Compound, Space group, Case, Method, Direction-averaged hole mass mh (harmonic mean) [m0], Energy relative to the unstrained structure [meV/atom], Direction-averaged in-plane stress σip (positive for tension) [GPa]
MoCrO6, Amm2, "+3.6% biaxial strain in the (001) plane, other dimensions held", DFT (PBEsol), 1.666, 22.70, 7.345